Computed values

Calculations on the (110) surface of LaCu2In (Fm-3m) (4.8 Å film) with DFT (r2SCAN) yield a density of states within about 0.2 eV of the Fermi level of 0.563 states/eV per atom.
With DFT (PBEsol), we obtain for orthorhombic nickel germanide (Pnma, orthorhombic) a density of states within about 0.2 eV of the Fermi level of 0.274 states/eV per atom.
With DFT (PBE), we obtain for Ti$_{2}$CN (11$\bar{2}$0) (R$\bar{3}$m, rhombohedral) (7.5 Å film) a density of states within about 0.2 eV of the Fermi level of 0.364 states/eV per atom.
With DFT (LDA), we obtain for IrPt (10$\bar{1}$0) (R$\bar{3}$m, rhombohedral) (4.0 Å film) a density of states within about 0.2 eV of the Fermi level of 1.803 states/eV per atom.